Simulation summary

[TASK] missing nitrogen atom near the interface of Al0.5Ga0.5N coherently grown on GaN(0001), 3.6 Å into GaN from interface 2, N-polarity (000-1) face of GaN touching Al0.5Ga0.5N, 4 bonds to Ga (remark: one site in one model; a metastable level in HSE06; the same calculation in HSE06 missed its lab check): defect transition level (+3/+2) above EV of GaN = 0.06 eV